{"compound": "monoclinic Al2SnGeSe3S", "space_group": "Cm", "method": "LAK", "remark": "doubtful: it relaxed to a cell whose proportions differ from the given one's by over 8%", "density of states within about 0.4 eV of the Fermi level [states/eV per atom]": 0.231}
{"compound": "Sc2MnRu2Sn", "space_group": "C2/m", "method": "r²SCAN+rVV10", "density of states within about 0.4 eV of the Fermi level [states/eV per atom]": 0.367, "spin polarisation near the Fermi level [%]": -6.13, "largest spin moment on one atom [μB]": 3.755}
{"compound": "tetragonal Ga2SbTe4", "space_group": "I4/m", "method": "MVS", "density of states within about 0.4 eV of the Fermi level [states/eV per atom]": 0.518}
{"compound": "tetragonal VCrRu2", "space_group": "P4/mmm", "method": "BEEF-vdW", "density of states within about 0.4 eV of the Fermi level [states/eV per atom]": 1.240, "spin polarisation near the Fermi level [%]": 50.61, "highest zone-centre vibration of the computed cell [cm⁻¹]": 259.3, "largest spin moment on one atom [μB]": 2.329}
{"compound": "orthorhombic ZrNi3", "space_group": "Fmmm", "method": "r²SCAN+rVV10", "density of states within about 0.4 eV of the Fermi level [states/eV per atom]": 0.815}
{"compound": "WRu", "space_group": "P-1", "method": "r²SCAN+SOC", "density of states within about 0.4 eV of the Fermi level [states/eV per atom]": 0.726}
{"compound": "La2MnCoSi6", "space_group": "Amm2", "method": "HSE06", "density of states within about 0.4 eV of the Fermi level [states/eV per atom]": 0.295, "shear modulus (Hill average) [GPa]": 73.60, "Young's modulus (Hill average) [GPa]": 183.0, "highest zone-centre vibration of the computed cell [cm⁻¹]": 408.3, "energy of mixing from LaMnSi3 and LaCoSi3 in the I4mm structure [meV/atom]": -7.678, "Poisson's ratio (Hill average)": 0.243}
{"compound": "CoS", "space_group": "F-43m", "method": "HSE06", "density of states within about 0.4 eV of the Fermi level [states/eV per atom]": 0.839, "highest zone-centre vibration of the computed cell [cm⁻¹]": 426.0}
{"compound": "tetragonal CaNi2P2", "space_group": "I4/mmm", "method": "AM05+U", "density of states within about 0.4 eV of the Fermi level [states/eV per atom]": 0.495}
{"compound": "cubic Mg3Co4Si4", "space_group": "I-43m", "method": "PBEsol", "density of states within about 0.4 eV of the Fermi level [states/eV per atom]": 0.421}
{"compound": "tetragonal V2Fe3Al", "space_group": "P4/mmm", "method": "LDA", "density of states within about 0.4 eV of the Fermi level [states/eV per atom]": 1.009, "spin polarisation near the Fermi level [%]": 21.62, "largest spin moment on one atom [μB]": 0.656}
{"compound": "monoclinic Si6CSn3Ge2", "space_group": "C2", "method": "PBEsol", "density of states within about 0.4 eV of the Fermi level [states/eV per atom]": 0.121, "highest zone-centre vibration of the computed cell [cm⁻¹]": 635.2, "energy of mixing from Si6CGe5 and Si6CSn5 in the C2 structure [meV/atom]": 50.61}
{"compound": "Ag", "space_group": "Fm-3m", "experiment": "plasma energy = 9.1 eV (300 K, infrared Drude fit)", "method": "PBEsol", "density of states within about 0.4 eV of the Fermi level [states/eV per atom]": 0.262, "Drude plasma energy (mean over directions) [eV]": 9.207, "resistivity times mean free path, ρλ (mean over directions) [10⁻¹⁶ Ω m²]": 8.336}
{"compound": "monoclinic Hf2VS2Se3Te", "space_group": "Cm", "method": "HSE06+D3(BJ)", "density of states within about 0.4 eV of the Fermi level [states/eV per atom]": 0.224, "spin polarisation near the Fermi level [%]": 33.70, "largest spin moment on one atom [μB]": 1.602, "energy of mixing from Hf3S2Se3Te and V3S2Se3Te in the Cm structure [meV/atom]": 38.85}
{"compound": "trigonal TiSi4TaC6", "space_group": "P3m1", "method": "HSE06", "remark": "doubtful: the average over energy may be far from the value at the Fermi level itself, and can even change the other way", "density of states within about 0.4 eV of the Fermi level [states/eV per atom]": 0.143}
{"compound": "orthorhombic CrAg5", "space_group": "Cmmm", "method": "MS0", "density of states within about 0.4 eV of the Fermi level [states/eV per atom]": 0.285, "largest spin moment on one atom [μB]": 3.956}
{"compound": "L10 VRh", "method": "AM05", "density of states within about 0.4 eV of the Fermi level [states/eV per atom]": 1.087}
{"compound": "MgTaPt6", "space_group": "Cmmm", "method": "LDA", "density of states within about 0.4 eV of the Fermi level [states/eV per atom]": 0.839}
{"compound": "orthorhombic Al3BP3Sb", "space_group": "Pmm2", "method": "LDA", "density of states within about 0.4 eV of the Fermi level [states/eV per atom]": 0.095}
{"compound": "orthorhombic InSi", "space_group": "Cmcm", "method": "r2SCAN", "density of states within about 0.4 eV of the Fermi level [states/eV per atom]": 0.409}
{"compound": "monoclinic PdTeSe4", "space_group": "P2/m", "method": "SCAN", "density of states within about 0.4 eV of the Fermi level [states/eV per atom]": 0.381}
{"compound": "hexagonal Hf2Mn2Al3", "space_group": "P6/mmm", "method": "r²SCAN+rVV10", "remark": "not the ground state", "density of states within about 0.4 eV of the Fermi level [states/eV per atom]": 0.670, "spin polarisation near the Fermi level [%]": 15.76, "largest spin moment on one atom [μB]": 3.705}
{"compound": "monoclinic Cu5Au", "space_group": "P2/m", "method": "r2SCAN", "density of states within about 0.4 eV of the Fermi level [states/eV per atom]": 0.290}
{"compound": "Ni2BiPTe2", "space_group": "Pm", "method": "BEEF-vdW", "density of states within about 0.4 eV of the Fermi level [states/eV per atom]": 0.514, "energy of mixing from NiPTe and NiBiTe in the P3m1 structure [meV/atom]": 2.344}